First-principles data

crystal & theory & VBO (film − the substrate) [eV] & CBO (film − the substrate) [eV] \\
\hline
film of BiGaO3(001) (Pcca) on Si3N4(10-10) (P31c) & r²SCAN+rVV10 with HSE06 band edges & 0.182 & -3.02 \\